DFT results

[PBE+D3(BJ)] CdGeI₆ (space group P312), nanosheet, 3 layers: EA = 5.95 eV
[DFT (PBE)] WMoC (tungsten molybdenum carbide) (space group Pna2₁), (010) surface, 6.1 Å film: E_vac − E_F = 4.26 eV
[DFT (PBE)] Sc₄InN₅ (scandium indium nitride) (space group R3̄m), neutral nitrogen vacancy (site 3 of 3), 30-atom cell: calculated largest E_g near the Fermi energy = 0.840 eV, calculated energy separation between the highest filled and lowest empty states = 0.000 eV
[DFT (PBE)] GeMoSi (space group I4mm), copper atom occupying a germanium lattice site, 20% Cu: unit-cell edge length a = 3.248 Å, lattice constant c = 8.183 Å, average distance from the impurity site to the 10 nearest atoms = 2.656 Å, change in cell volume per atom = -0.660 %